[r2SCAN+U] FrZnMnF6 (space group Imma): minimum Mn–F interatomic distance = 1.87 Å, minimum Zn–F interatomic distance = 1.94 Å, minimum Fr–F interatomic distance = 3.10 Å
[HSE06] triclinic Rb2MoS3 (space group P-1): largest sphere-integrated Mo moment magnitude = 0.63 μB
[r²SCAN] tetragonal ordered CaMg0.2Zn0.8 (space group P4/mmm): average volume per atom = 25.7 Å3/atom
[r²SCAN] hexagonal Ba2Ca7 (space group P-62m): mean Bader basin volume V_Bader of Ba = 48.2 Å3, mean Bader basin volume V_Bader of Ca = 46.6 Å3
[HSE06] Na6Ca3P4S16 (space group R3m): calculated band gap = 3.45 eV
[r²SCAN] tetragonal V4NiPt5 (space group P4/mmm): principal EFG component V_zz at the Ni site = -3.58 ×10²¹ V/m², electric field gradient asymmetry η at the nickel nucleus = 0.00, unsigned quadrupole coupling constant (QCC) of Ni = 14.0 MHz, Ni NQR frequency ν_NQR (highest line) = 7.01 MHz
[r²SCAN] orthorhombic CsLiTiF6 (space group Pbcn): energy separation between the two highest valence bands = 0.00 eV
[r2SCAN+rVV10] monoclinic Sn6TeSe3S2 (space group C2/m): ε_2^inter(0.5 eV) = 6.4, ε_2^inter(0.75 eV) = 9.3, ε_2^inter(1 eV) = 13, ε_2^inter(1.25 eV) = 15, ε_2^inter(1.5 eV) = 21, ε_2^inter(2 eV) = 25
[HSE06] orthorhombic Mn2O3F (space group Amm2): calculated minimum direct band gap = 0.33 eV
[r²SCAN] Y3Mg3Ni2 (space group C2/m): orbital-resolved DOS at E_F for Y 4d (eV⁻¹ per Y atom) = 1.27, orbital-resolved DOS at E_F for Ni 3d (eV⁻¹ per Ni atom) = 0.38
[r²SCAN] tetragonal Ti4Ir5Zn (space group P4/mmm): minimum Ti–Ir interatomic distance = 2.60 Å, minimum Ir–Zn interatomic distance = 2.65 Å
[r²SCAN] orthorhombic Ti4NiRu3 (space group Pmmm): ρ × λ (worst axis) = 35.0 ×10⁻¹⁶ Ω m²
[r²SCAN] hexagonal Na2YF6 (space group P-62m): ρ × λ (worst axis) = 82.2 ×10⁻¹⁶ Ω m², current spin polarization = -100 %
[r²SCAN] orthorhombic Pr2ZrS5 (space group Pnma): C44 = 56.0 GPa, C55 = 34.8 GPa, C66 = 52.3 GPa
[r²SCAN] monoclinic Pd8SnTe2 (space group C2/m): Re ε_r at 633 nm wavelength = -8.3, imaginary part of the dielectric function at 633 nm = 19
[r²SCAN] orthorhombic LaSc3Au2 (space group Pmc21): DOS(E_F) (with SOC) = 0.81 per eV per atom
[r²SCAN] tetragonal ordered Ag2Te0.5Se2.5 (space group I4/m): R(450 nm) = 52 %, R(550 nm) = 59 %, R(633 nm) = 60 %, R(650 nm) = 59 %
[r²SCAN] tetragonal YPt9Al2 (space group P4/mmm): C11 = 299 GPa, C12 = 182 GPa, C13 = 181 GPa, C33 = 307 GPa, C44 = 101 GPa, C66 = 94.0 GPa
[r²SCAN] triclinic Mg2In3Ga4 (space group P-1): principal EFG component V_zz at the Mg site = 1.23 ×10²¹ V/m², electric field gradient asymmetry η at the magnesium nucleus = 0.99, unsigned quadrupole coupling constant (QCC) of Mg = 5.93 MHz, Mg NQR frequency ν_NQR (highest line) = 1.57 MHz
[HSE06] monoclinic K3Na2TeO6 (space group C2/m): calculated band gap = 0.68 eV
[r2SCAN+rVV10] triclinic Tl4Ta2Se11 (space group P-1): ⟨q_Bader⟩(Tl) = 0.59 e, ⟨q_Bader⟩(Ta) = 1.86 e, ⟨q_Bader⟩(Se) = -0.55 e
[HSE06] rhombohedral Sr7CaMnFe7O24 (space group R3m): largest sphere-integrated Fe moment magnitude = 3.61 μB, largest sphere-integrated Mn moment magnitude = 2.86 μB
[r²SCAN] tetragonal Ba2PdRuO6 (space group I4/m): orbital-resolved DOS at E_F for Ba 5d (eV⁻¹ per Ba atom) = 0.060, orbital-resolved DOS at E_F for Pd 4d (eV⁻¹ per Pd atom) = 0.52, orbital-resolved DOS at E_F for Ru 4d (eV⁻¹ per Ru atom) = 0.94, orbital-resolved DOS at E_F for O 2p (eV⁻¹ per O atom) = 0.26
[r2SCAN shifted to the HSE06 gap] triclinic Gd2Ge2O7 (space group P1): long-wavelength index of refraction = 1.88, electronic dielectric constant = 3.53, n(589 nm) = 1.91, Δn (long-wavelength limit) = 0.013, double refraction for 589 nm light = 0.014, Abbe number V_d = 48; vs lab value: Gd2Ge2O7 (phase not stated): refractive index 1.922